Computed values

gallium(II) sulfide (GaS) in #166, Ti_Ga defect, 12.5% Ti | HSE06+D3(BJ) | net spin moment of the cell 1 μB | largest spin moment on one atom 0.800 μB